First-principles data

We ran r2SCAN + one-dimensional multiphonon theory with HSE06 coupling on Pt incorporated on the Zn sublattice (PtZn) in wurtzite zinc(II) oxide (net spin 0 μB at charge 0 and 1 μB at charge -1, in a metastable form at charge 0) (remark: one charge would lose its carrier to a band; other routes probably dominate; such values missed their lab check badly, and real capture can be far faster) and found that its direct multiphonon hole capture cross-section at 300 K, charge state -1 is 5.5e-20 cm².
We ran DD-r2SCAN + one-dimensional multiphonon theory with HSE06 coupling on a vacancy–Be defect pair (VGa–BeGa) in zinc blende gallium(III) arsenide in F-43m (net spin 0 μB at charge 0 and 1 μB at charge -1, in a metastable form at charge -1) (remark: the same atoms are lower as another defect; the spin is unsure; may be a broken-symmetry spin state; from an extrapolated curve; near or past the s-wave limit, so it only shows fast capture; such values missed their lab check badly, and real capture can be far faster) and found that its direct multiphonon hole capture cross-section at 300 K, charge state -1 is 5.8e-14 cm².
We ran r2SCAN + one-dimensional multiphonon theory with HSE06 coupling on a vacancy–Ge defect pair (VO–GeAl) in alpha-aluminum oxide in R-3c (net spin 0 μB at charge +3 and 1 μB at charge +2, in a metastable form at charge +3) (remark: one charge is never the lowest (negative U); the pair isn't bound at some charges; the repulsion is overstated; such values missed their lab check badly, and real capture can be far faster) and found that its direct multiphonon hole capture cross-section at 300 K, charge state +2 is 4.7e-22 cm².
We ran r2SCAN + one-dimensional multiphonon theory with HSE06 coupling on a Cd–Cd defect pair (CdGa–CdGa) in wurtzite gallium(III) nitride (net spin 1 μB at charge -1 and 0 μB at charge -2) (remark: the pair isn't bound at some charges; other routes probably dominate; such values missed their lab check badly, and real capture can be far faster) and found that its direct multiphonon hole capture cross-section at 300 K, charge state -2 is 5.4e-17 cm².